Simulation summary

Compound  Space group  Theory  Density of states within about 0.2 eV of the Fermi energy [states/eV per atom]  Mean carrier speed at the Fermi energy [10⁵ m/s]  Spin polarisation in the vicinity of the Fermi level [%]  Maximum atom-resolved spin moment [Bohr magnetons]
Fe2CoAu  Pmmm  LDA  0.832  3.093  -55.87  2.624